Au2RbPSe4 (I222), biaxially strained by +1.5% in the (001) plane by HSE06 → lattice strain perpendicular to the (001) planes -1.116 %
Zn3Cd3S2Se4 (P3m1) by HSE06 → conduction-band effective mass 0.14 m_0
SnC2O4 (C2/c), -1.5% biaxial strain in the (001) plane by r2SCAN+rVV10 → volume per atom 12.9 Å³ per atom
BiPd4InSb2 (Cc) by HSE06 → computed electronic band gap 0.00 eV
TlNi2Se2 (I4/mmm) by PBEsol → ΔE_f -0.27 eV/atom
1T-TiS2 (P-3m1) by HSE06+D3(BJ) (remark: doubtful: it includes the strain energy of another functional's geometry) → ΔE_f -1.55 eV/atom; vs observed: formation enthalpy -407.1 kJ/mol (hexagonal, 298 K)
W2SrBa3O6F8 (P1) by PET-OMat-S (machine-learned potential) → volume per atom 16.2 Å³ per atom
InNbP2O8 (C2/m) by HSE06 → cell parameter a 8.744 Å, cell parameter along the b axis 5.225 Å, cell parameter along the c axis 8.612 Å, crystallographic density D_x 3.357 g cm⁻³, average nearest-neighbour interatomic distance 1.668 Å, angle between the a and c axes of the conventional cell 89.81 °